| compound | system | method | remark | work of separation between the interfacial Cu layer and the rest of the Cu [J/m^2] |
|---|---|---|---|---|
| coincidence interface of Cu(111) with Ta-terminated trigonal Ta2N(0001) | domain-matched at 13:9 surface unit cells, 13.9° twist, Ta2N carrying strains of -1.2% and -1.2% | r2SCAN | not checked against measurements; an idealized interface | 2.92 |